Relaxed structures from a DFT study of these cases:
- the reaction Co(acnac)* + Hacnac(g) → Co(acnac)2* + H* (on O) (acnac = 4-iminopent-2-en-2-olate) at a top Co atom (originally bonded to 5 O) on bare CoO(100)
- the reaction Co(acnac)2* + 2 H* (on O) → Co vacancy holding 2 H + Co(acnac)2(g) (acnac = 4-iminopent-2-en-2-olate) at a top Co atom (originally bonded to 5 O) on bare CoO(100)
- the reaction Co* + 2 Hacnac(g) → Co vacancy holding 2 H + Co(acnac)2(g) (acnac = 4-iminopent-2-en-2-olate) at a top Co atom (originally bonded to 5 O) on bare CoO(100)
- the etch reaction CoO(s) + 2 Hacnac(g) → Co(acnac)2(g) + H2O(g) (acnac = 4-iminopent-2-en-2-olate) of bulk CoO (Fm-3m)
- a top Co atom (originally bonded to 5 O) carrying 1 acnac (the surface has 1 H on its O atoms; acnac = 4-iminopent-2-en-2-olate) on bare CoO(100)
- a top Co atom (originally bonded to 5 O) carrying 2 acnac (the surface has 2 H on its O atoms; acnac = 4-iminopent-2-en-2-olate) on bare CoO(100)

They can include metastable forms and reference structures, such as a clean host or a free molecule. Learned potentials proposed many of the starting structures, and made any amorphous part.

A slab (C10Co64H18N2O66), relaxed in r2SCAN+rVV10 with the first 32 atoms held:
160
Lattice="11.9444 0 0 2.9861 11.9028 0 0 0 25" pbc="T T F"
Co 1.493 1.45 6.023
Co 4.479 1.45 6.024
Co 7.465 1.45 6.023
Co 10.451 1.45 6.024
O 2.986 2.96 6
O 5.972 2.96 6
O 8.958 2.96 6
O 11.944 2.96 6
Co 1.493 4.425 6.023
Co 4.479 4.425 6.024
Co 7.465 4.425 6.024
Co 10.452 4.425 6.024
O 2.986 5.935 6
O 5.972 5.935 6
O 8.958 5.935 6
O 11.944 5.935 6
Co 4.479 7.401 6.023
Co 7.465 7.401 6.024
Co 10.451 7.401 6.024
Co 13.438 7.401 6.024
O 2.986 8.911 6
O 5.972 8.911 6
O 8.958 8.911 6
O 11.944 8.911 6
Co 4.479 10.377 6.023
Co 7.465 10.377 6.024
Co 10.451 10.377 6.023
Co 13.438 10.377 6.024
O 2.986 11.887 6
O 5.972 11.887 6
O 8.958 11.887 6
O 11.944 11.887 6
Co 2.979 0.022 8.091
Co 5.97 0.019 8.092
Co 8.959 0.022 8.095
Co 11.943 0.024 8.098
O 1.498 1.518 8.122
O 4.482 1.515 8.113
O 7.467 1.515 8.109
O 10.46 1.524 8.117
Co 2.99 3.004 8.102
Co 5.969 2.999 8.099
Co 8.965 3 8.092
Co 11.957 3.003 8.107
O 1.482 4.483 8.117
O 4.488 4.481 8.132
O 7.465 4.485 8.115
O 10.466 4.498 8.125
Co 2.986 5.975 8.093
Co 5.961 5.972 8.098
Co 8.963 5.974 8.09
Co 11.964 5.98 8.116
O 4.474 7.482 8.105
O 7.464 7.457 8.113
O 10.469 7.459 8.12
O 13.43 7.474 8.139
Co 2.97 8.944 8.12
Co 5.961 8.944 8.103
Co 8.951 8.949 8.088
Co 11.955 8.95 8.117
O 4.461 10.433 8.124
O 7.45 10.437 8.107
O 10.45 10.436 8.115
O 13.439 10.444 8.126
O 2.987 5.976 10.133
O 3.002 0.023 10.183
O 5.97 0.028 10.192
O 8.948 0.044 10.191
O 11.937 0.03 10.196
Co 1.501 1.517 10.23
Co 4.483 1.517 10.215
Co 7.468 1.513 10.209
Co 10.469 1.524 10.213
O 2.991 3.001 10.226
O 5.977 2.99 10.207
O 8.974 2.989 10.195
O 11.99 3.034 10.239
Co 1.553 4.529 10.247
Co 7.482 4.484 10.197
Co 10.481 4.498 10.221
O 5.967 5.993 10.199
O 8.966 5.963 10.181
Co 4.422 7.425 10.215
Co 7.443 7.471 10.215
Co 10.446 7.495 10.185
O 5.932 8.928 10.216
O 8.912 8.964 10.179
O 11.939 8.966 10.238
Co 4.472 10.434 10.214
Co 7.448 10.445 10.205
Co 10.444 10.44 10.216
Co 13.417 10.444 10.239
Co 4.449 4.529 10.298
O 11.985 5.973 10.297
Co 13.456 7.438 10.318
O 2.955 8.947 10.289
O 10.327 7.562 12.221
Co 2.977 0.079 12.282
Co 5.976 0.076 12.29
Co 8.973 0.107 12.287
Co 11.951 0.093 12.29
O 1.483 1.498 12.307
O 4.482 1.471 12.35
O 7.494 1.542 12.348
O 10.453 1.579 12.335
Co 3.194 3.012 12.302
Co 6.097 3.003 12.287
Co 11.911 3.002 12.334
Co 8.997 3.06 12.287
O 7.583 4.52 12.327
O 10.479 4.51 12.315
Co 6.05 5.89 12.267
Co 8.948 6.064 12.26
Co 11.773 6.084 12.344
O 4.588 7.504 12.288
O 7.424 7.486 12.331
Co 6.047 9.04 12.301
Co 8.923 9.016 12.282
O 4.524 10.48 12.279
O 7.476 10.471 12.33
O 10.417 10.517 12.3
O 13.423 10.586 12.327
O 4.707 4.384 12.374
O 13.259 7.585 12.395
Co 2.965 9.115 12.36
Co 11.858 9.052 12.407
O 1.597 4.295 12.452
H 3.996 7.015 12.875
H 1.892 5.027 13.016
Co 13.354 7.597 14.343
H 9.618 4.776 14.546
O 11.642 6.333 14.481
O 3.055 8.821 14.467
H 5.074 10.355 14.513
N 12.11 9.129 14.659
H 12.55 10.045 14.722
H 10.247 11.09 14.828
H 4.676 4.292 14.878
N 2.428 6.097 15.05
C 10.521 6.647 15.022
C 4.16 8.512 15.07
H 1.973 5.195 15.163
C 10.9 9.112 15.215
C 9.611 5.501 15.364
C 3.69 6.074 15.43
C 10.13 7.947 15.355
C 5.09 9.656 15.352
C 4.503 7.231 15.479
H 8.592 5.822 15.576
H 6.108 9.323 15.553
C 10.332 10.417 15.689
C 4.316 4.762 15.803
H 9.158 8.058 15.818
H 5.492 7.108 15.902
H 9.35 10.303 16.145
H 10.008 4.988 16.246
H 4.725 10.196 16.232
H 3.588 4.09 16.26
H 11.006 10.887 16.41
H 5.164 4.887 16.475

A slab (C10Co64H18N2O66), relaxed in r2SCAN+rVV10 with the first 32 atoms held:
160
Lattice="11.9444 0 0 2.9861 11.9028 0 0 0 25" pbc="T T F"
Co 1.493 1.45 6.023
Co 4.479 1.45 6.024
Co 7.465 1.45 6.023
Co 10.451 1.45 6.024
O 2.986 2.96 6
O 5.972 2.96 6
O 8.958 2.96 6
O 11.944 2.96 6
Co 1.493 4.425 6.023
Co 4.479 4.425 6.024
Co 7.465 4.425 6.024
Co 10.452 4.425 6.024
O 2.986 5.935 6
O 5.972 5.935 6
O 8.958 5.935 6
O 11.944 5.935 6
Co 4.479 7.401 6.023
Co 7.465 7.401 6.024
Co 10.451 7.401 6.024
Co 13.438 7.401 6.024
O 2.986 8.911 6
O 5.972 8.911 6
O 8.958 8.911 6
O 11.944 8.911 6
Co 4.479 10.377 6.023
Co 7.465 10.377 6.024
Co 10.451 10.377 6.023
Co 13.438 10.377 6.024
O 2.986 11.887 6
O 5.972 11.887 6
O 8.958 11.887 6
O 11.944 11.887 6
Co 2.98 0.02 8.091
Co 5.969 0.018 8.092
Co 8.956 0.024 8.092
Co 11.945 0.025 8.095
O 1.498 1.517 8.118
O 4.482 1.511 8.111
O 7.464 1.518 8.108
O 10.457 1.524 8.116
Co 2.991 3.003 8.098
Co 5.968 3 8.099
Co 8.962 3.002 8.094
Co 11.952 3.001 8.101
O 1.479 4.485 8.115
O 4.489 4.48 8.129
O 7.465 4.489 8.118
O 10.462 4.499 8.125
Co 2.99 5.976 8.093
Co 5.962 5.972 8.102
Co 8.964 5.976 8.094
Co 11.96 5.982 8.117
O 4.478 7.48 8.11
O 7.466 7.456 8.118
O 10.467 7.459 8.125
O 13.431 7.476 8.14
Co 2.977 8.942 8.12
Co 5.962 8.942 8.106
Co 8.953 8.947 8.09
Co 11.954 8.948 8.117
O 4.463 10.434 8.122
O 7.451 10.434 8.11
O 10.452 10.435 8.114
O 13.441 10.443 8.123
O 2.996 5.971 10.135
O 2.994 0.02 10.187
O 5.962 0.027 10.19
O 11.938 0.038 10.191
O 8.936 0.051 10.183
Co 1.496 1.515 10.224
Co 4.48 1.51 10.212
Co 7.462 1.516 10.21
Co 10.454 1.522 10.212
O 2.99 2.988 10.211
O 5.975 2.99 10.21
O 8.968 2.999 10.199
O 11.977 3.032 10.223
Co 1.551 4.522 10.221
Co 7.486 4.491 10.205
Co 10.482 4.504 10.226
O 5.976 5.988 10.209
O 8.978 5.963 10.197
Co 4.433 7.421 10.238
Co 7.447 7.471 10.223
Co 10.454 7.498 10.204
O 5.936 8.933 10.221
O 8.926 8.958 10.18
O 11.942 8.965 10.244
Co 4.471 10.436 10.218
Co 7.446 10.437 10.21
Co 10.441 10.443 10.214
Co 13.413 10.45 10.217
Co 4.451 4.521 10.297
O 11.983 5.981 10.3
Co 13.467 7.436 10.308
O 2.973 8.946 10.285
Co 2.958 0.075 12.285
Co 5.962 0.074 12.292
Co 8.944 0.106 12.296
Co 11.925 0.101 12.29
O 1.461 1.523 12.31
O 4.468 1.452 12.349
O 7.484 1.55 12.347
O 10.437 1.583 12.328
Co 3.206 2.992 12.293
Co 6.102 3.001 12.284
Co 11.923 3.002 12.295
Co 9.002 3.069 12.298
O 10.514 4.505 12.33
Co 6.045 5.883 12.292
Co 8.952 6.066 12.273
O 4.652 7.481 12.321
O 7.444 7.496 12.323
O 10.336 7.554 12.265
Co 6.019 9.043 12.316
Co 8.911 9.015 12.286
Co 2.915 9.152 12.342
O 4.499 10.496 12.295
O 7.456 10.465 12.329
O 10.391 10.521 12.296
O 13.384 10.601 12.275
O 1.662 4.329 12.393
O 4.71 4.366 12.387
O 7.596 4.534 12.352
Co 11.785 6.108 12.362
O 13.303 7.607 12.371
Co 11.866 9.073 12.392
H 2.041 5.162 12.711
H 4.005 7.119 12.945
Co 13.497 7.343 14.3
O 2.843 8.965 14.411
H 3.207 5.22 14.513
H 12.405 4.922 14.569
N 12.087 5.889 14.556
O 11.924 8.697 14.555
H 10.01 10.393 14.6
H 4.502 10.991 14.622
N 3.189 6.22 14.707
H 10.088 4.088 14.817
C 10.787 8.487 15.117
H 5.117 4.594 15.188
H 6.335 5.884 15.213
C 10.925 6.002 15.206
C 3.892 9.04 15.17
C 4.313 6.593 15.281
C 10.287 7.226 15.444
C 9.993 9.713 15.457
C 4.313 10.428 15.542
C 5.364 5.569 15.609
C 4.609 7.941 15.605
C 10.267 4.739 15.679
H 8.965 9.483 15.735
H 9.328 7.192 15.944
H 3.486 10.922 16.058
H 9.321 4.929 16.184
H 5.505 8.123 16.183
H 5.2 10.442 16.173
H 10.479 10.233 16.288
H 10.929 4.202 16.365
H 5.475 5.478 16.693

A slab (C10Co64H18N2O66, net moment 2 μB), relaxed in r2SCAN+rVV10 with the first 32 atoms held:
160
Lattice="11.9444 0 0 2.9861 11.9028 0 0 0 25" pbc="T T F"
Co 1.493 1.45 6.023
Co 4.479 1.45 6.024
Co 7.465 1.45 6.023
Co 10.451 1.45 6.024
O 2.986 2.96 6
O 5.972 2.96 6
O 8.958 2.96 6
O 11.944 2.96 6
Co 1.493 4.425 6.023
Co 4.479 4.425 6.024
Co 7.465 4.425 6.024
Co 10.452 4.425 6.024
O 2.986 5.935 6
O 5.972 5.935 6
O 8.958 5.935 6
O 11.944 5.935 6
Co 4.479 7.401 6.023
Co 7.465 7.401 6.024
Co 10.451 7.401 6.024
Co 13.438 7.401 6.024
O 2.986 8.911 6
O 5.972 8.911 6
O 8.958 8.911 6
O 11.944 8.911 6
Co 4.479 10.377 6.023
Co 7.465 10.377 6.024
Co 10.451 10.377 6.023
Co 13.438 10.377 6.024
O 2.986 11.887 6
O 5.972 11.887 6
O 8.958 11.887 6
O 11.944 11.887 6
Co 2.975 0.021 8.099
Co 5.965 0.018 8.089
Co 8.956 0.028 8.088
Co 11.949 0.03 8.097
O 1.495 1.523 8.129
O 4.465 1.511 8.125
O 7.463 1.513 8.108
O 10.461 1.525 8.122
Co 2.986 3.008 8.113
Co 5.971 3.002 8.105
Co 8.965 3.004 8.094
Co 11.957 3.01 8.11
O 1.492 4.48 8.119
O 4.484 4.47 8.141
O 7.471 4.489 8.115
O 10.468 4.493 8.123
Co 2.987 5.973 8.089
Co 5.966 5.963 8.113
Co 8.96 5.973 8.095
Co 11.962 5.979 8.106
O 4.485 7.47 8.105
O 7.458 7.459 8.123
O 10.455 7.46 8.117
O 13.431 7.482 8.128
Co 2.984 8.944 8.1
Co 5.962 8.941 8.105
Co 8.95 8.943 8.093
Co 11.949 8.947 8.099
O 4.472 10.441 8.119
O 7.451 10.436 8.115
O 10.449 10.437 8.106
O 13.442 10.452 8.111
O 2.988 5.989 10.127
O 2.961 0.011 10.209
O 8.948 0.041 10.184
O 11.935 0.041 10.21
Co 1.5 1.537 10.238
Co 4.485 1.524 10.205
Co 7.466 1.522 10.197
Co 10.472 1.541 10.217
O 5.995 3 10.207
O 8.99 2.999 10.199
Co 7.474 4.48 10.224
Co 10.477 4.51 10.226
O 5.979 5.967 10.235
O 8.968 5.97 10.191
O 11.968 5.988 10.23
Co 4.444 7.412 10.221
Co 7.44 7.455 10.232
Co 10.447 7.482 10.206
O 5.93 8.934 10.222
O 8.937 8.946 10.189
O 2.993 8.962 10.21
O 11.934 8.974 10.192
Co 4.466 10.44 10.231
Co 7.44 10.43 10.21
Co 10.436 10.443 10.203
Co 13.415 10.472 10.193
O 8.951 11.9 10.181
O 2.977 3.018 10.281
O 11.997 3.049 10.254
Co 4.45 4.515 10.292
Co 1.56 4.551 10.259
Co 13.473 7.447 10.291
Co 2.815 9.131 12.231
Co 2.979 0.049 12.292
Co 5.974 0.034 12.262
Co 8.969 0.128 12.276
Co 11.952 0.121 12.304
O 4.509 1.418 12.251
O 1.49 1.55 12.331
O 7.516 1.515 12.291
O 10.464 1.603 12.35
Co 8.99 3.089 12.288
Co 11.864 3.068 12.337
O 7.554 4.507 12.336
O 10.474 4.563 12.334
Co 8.958 6.049 12.276
Co 11.916 6.182 12.288
O 4.628 7.462 12.303
O 7.458 7.496 12.314
O 10.393 7.516 12.318
O 13.318 7.732 12.348
Co 5.986 9.032 12.311
Co 8.925 8.993 12.286
Co 11.883 9.103 12.29
O 7.435 10.44 12.331
O 10.405 10.474 12.325
O 13.395 10.624 12.325
Co 3.068 2.943 12.378
Co 6.052 2.929 12.362
O 4.623 4.317 12.361
Co 5.999 5.888 12.365
O 4.427 10.448 12.355
O 1.376 4.584 12.451
H 3.925 7.162 12.897
H 1.979 5.048 13.058
H 7.391 1.031 14.525
Co 4.401 4.36 14.491
O 5.702 2.96 14.629
N 2.96 3.125 14.63
H 13.401 7.745 14.597
H 2.029 3.532 14.69
H 6.774 5.171 14.678
N 5.838 5.573 14.695
O 3.1 5.712 14.689
H 1.005 1.344 14.795
C 5.489 1.777 15.11
H 7.037 8.528 15.113
C 3.02 1.914 15.182
C 5.777 6.796 15.198
C 3.298 6.884 15.195
H 7.92 7 15.158
C 6.726 0.982 15.393
C 4.235 1.246 15.389
C 4.548 7.44 15.439
C 7.044 7.522 15.542
C 2.049 7.645 15.513
C 1.735 1.268 15.605
H 9.49 11.847 15.634
H 4.197 0.25 15.807
H 4.58 8.443 15.843
H 1.875 0.219 15.859
H 2.263 8.633 15.919
H 7.259 1.439 16.232
H 13.398 7.079 16.235
H 1.327 1.785 16.479
H 7.134 7.625 16.627

A molecule (C10CoH16N2O2, net moment 3 μB), relaxed in r2SCAN+rVV10:
31
C10CoH16N2O2
Co -0.005 0.035 -0.054
O 1.239 0.516 1.326
C 1.202 1.617 1.979
C 2.269 1.765 3.028
C 0.278 2.642 1.79
C -0.783 2.655 0.861
C -1.677 3.866 0.865
N -1.03 1.671 0.02
H 2.211 2.717 3.551
H 2.179 0.951 3.75
H 3.25 1.668 2.56
H 0.377 3.514 2.422
H -1.087 4.783 0.835
H -2.361 3.862 0.017
H -2.267 3.893 1.784
H -1.835 1.86 -0.566
O -0.987 -1.573 0.317
C -0.968 -2.617 -0.424
C -1.802 -3.763 0.079
C -0.255 -2.756 -1.613
C 0.578 -1.788 -2.21
C 1.282 -2.184 -3.481
N 0.779 -0.586 -1.707
H -1.781 -4.62 -0.592
H -1.439 -4.067 1.063
H -2.833 -3.429 0.209
H -0.341 -3.703 -2.129
H 0.589 -2.655 -4.178
H 1.741 -1.325 -3.969
H 2.065 -2.913 -3.261
H 1.411 -0.034 -2.274

A molecule (C10CoH16N2O2, net moment 1 μB), relaxed in r2SCAN+rVV10:
31
C10CoH16N2O2
Co -0.002 -0.001 0
O -0.973 1.51 0.381
C -1.074 2.114 1.523
C -1.951 3.33 1.491
C -0.453 1.717 2.688
C 0.383 0.581 2.773
C 1.005 0.247 4.098
N 0.617 -0.171 1.727
H -1.566 4.041 0.757
H -2.012 3.815 2.463
H -2.955 3.048 1.167
H -0.612 2.303 3.582
H 0.231 0.074 4.849
H 1.631 -0.642 4.034
H 1.616 1.079 4.453
H 1.231 -0.962 1.892
O 0.97 -1.511 -0.38
C 1.074 -2.114 -1.523
C 1.954 -3.328 -1.492
C 0.454 -1.716 -2.688
C -0.385 -0.582 -2.773
C -1.005 -0.247 -4.098
N -0.622 0.167 -1.725
H 1.562 -4.046 -0.768
H 2.026 -3.805 -2.467
H 2.954 -3.047 -1.154
H 0.616 -2.3 -3.583
H -1.618 -1.079 -4.453
H -1.63 0.643 -4.034
H -0.231 -0.076 -4.849
H -1.237 0.958 -1.891

A molecule (C10CoH16N2O2, net moment 1 μB), relaxed in r2SCAN+rVV10:
31
C10CoH16N2O2
Co 0.014 0.032 0.041
O -0.482 1.681 0.701
C -1.386 2.48 0.271
C -1.507 3.763 1.04
C -2.216 2.219 -0.812
C -2.153 1.025 -1.54
C -3.14 0.783 -2.646
N -1.27 0.079 -1.264
H -0.556 4.297 1.006
H -2.294 4.404 0.648
H -1.71 3.541 2.089
H -2.952 2.957 -1.095
H -3.546 1.719 -3.026
H -2.68 0.241 -3.474
H -3.976 0.182 -2.278
H -1.365 -0.722 -1.881
O 1.296 0.085 1.369
C 2.173 -0.794 1.677
C 3.067 -0.419 2.822
C 2.328 -2.012 1.023
C 1.535 -2.39 -0.063
C 1.766 -3.717 -0.729
N 0.563 -1.619 -0.531
H 3.595 0.506 2.583
H 3.791 -1.198 3.049
H 2.46 -0.219 3.707
H 3.103 -2.687 1.356
H 0.929 -4.391 -0.53
H 1.842 -3.597 -1.812
H 2.676 -4.191 -0.37
H 0.095 -2.038 -1.328
